MgAgAs-type TiPtGe, ε$_{biax}$ = +1% in the (111) plane; RPBE; calculated direct band gap 1.616 eV
paraelectric hexagonal YGaO$_{3}$, P = 3 GPa; HSE06@PBE; calculated direct band gap 4.718 eV